formula; symmetry; theory; stiffness matrix element C46 [GPa]
monoclinic NiRuP6; C2/m; r²SCAN; 0.4